formula & symmetry & case & measured & method & remark & result \\
\hline
HgBr$_{2}$ & P$\bar{3}$m1 & neutral V$_{\mathrm{Br}}$, 27-atom cell & undoped HgBr2 (Cmc21): band gap = 3.5 eV (end member of Hg(BrxI1-x)2) & HSE06+D3(BJ) & - & calculated widest band gap in the vicinity of the Fermi level 2.346 eV; calculated electronic gap between occupied and empty levels 0.000 eV \\
NaGeP & P63mc & - & - & HSE06 & - & calculated widest band gap in the vicinity of the Fermi level 1.130 eV; calculated electronic gap between occupied and empty levels 1.130 eV \\
Zn$_{3}$PBrI$_{2}$ & Pm & Ga$_{\mathrm{Zn}}$ (site 3 of 3), 1 in 12 & - & RS-DDH & - & calculated widest band gap in the vicinity of the Fermi level 1.491 eV; calculated electronic gap between occupied and empty levels 0.986 eV; M$_{tot}$ per cell 1 μB; largest single-site spin moment (m$_{max}$) 0.285 μB \\
InSb & P3m1 & - & InSb (sphalerite, F-43m): band gap = 0.18 eV (at Γ) & HSE12 & - & calculated widest band gap in the vicinity of the Fermi level 0.650 eV; calculated electronic gap between occupied and empty levels 0.650 eV \\
RhBO$_{3}$ & R$\bar{3}$c & Ru$_{\mathrm{Rh}}$, 1 in 8 & - & mTASK & - & calculated widest band gap in the vicinity of the Fermi level 1.002 eV; calculated electronic gap between occupied and empty levels 1.002 eV \\
Hf2ZrS4Se2 & P1 & Ti substituting for Zr, 1 in 4 & - & LDA & - & calculated widest band gap in the vicinity of the Fermi level 0.489 eV; calculated electronic gap between occupied and empty levels 0.489 eV \\
Mg$_{3}$Zn$_{4}$O$_{7}$ & C2/m & - & - & mBEEF & - & calculated widest band gap in the vicinity of the Fermi level 2.967 eV; calculated electronic gap between occupied and empty levels 2.967 eV \\
Ba2LaRuO6 & R-3 & Sn substituting for Ru, 1 in 4 & - & HSE06 & not the ground state & calculated widest band gap in the vicinity of the Fermi level 1.863 eV; calculated electronic gap between occupied and empty levels 0.000 eV; M$_{tot}$ per cell 8 μB; largest single-site spin moment (m$_{max}$) 1.699 μB \\
Hf3TiS7Se & Cm & Ta substituting for Hf (next to 4 S and 2 Se), 1 in 9 & - & HSE06+D3(BJ) & - & calculated widest band gap in the vicinity of the Fermi level 1.073 eV; calculated electronic gap between occupied and empty levels 0.000 eV \\
Li2CdSiO4 & Pmn21 & - & - & N12-SX & - & calculated widest band gap in the vicinity of the Fermi level 4.671 eV; calculated electronic gap between occupied and empty levels 4.671 eV \\
NaSrCuF$_{6}$ & P312 & - & - & r2SCAN+rVV10 & - & calculated widest band gap in the vicinity of the Fermi level 4.688 eV; calculated electronic gap between occupied and empty levels 2.182 eV \\
Mg$_{2}$HgZn$_{2}$Se$_{5}$ & Cm & neutral V$_{\mathrm{Se}}$ (next to 3 Hg and 1 Mg), 30-atom cell & - & HSE06 & - & calculated widest band gap in the vicinity of the Fermi level 1.793 eV; calculated electronic gap between occupied and empty levels 1.793 eV \\
SiN$_{2}$ & Pa$\bar{3}$ & Ru$_{\mathrm{Si}}$, 12.5% Ru & - & HSE06 & - & calculated widest band gap in the vicinity of the Fermi level 3.009 eV; calculated electronic gap between occupied and empty levels 1.458 eV; M$_{tot}$ per cell 2 μB; largest single-site spin moment (m$_{max}$) 1.592 μB \\
2H-MoS$_{2}$ & - & - & - & r2SCAN-L & - & calculated widest band gap in the vicinity of the Fermi level 0.966 eV; calculated electronic gap between occupied and empty levels 0.966 eV \\
wolframite-type ScTaO4 & P2/c & C substituting for O (next to 2 Sc and 1 Ta), 1 in 16 & - & HISS & doubtful & calculated widest band gap in the vicinity of the Fermi level 3.180 eV \\
InGa3Se4Te2 & Cm & neutral Te vacancy (next to 1 Ga and 2 In), 30-atom cell & - & HSE06 & - & calculated widest band gap in the vicinity of the Fermi level 1.495 eV; calculated electronic gap between occupied and empty levels 1.495 eV \\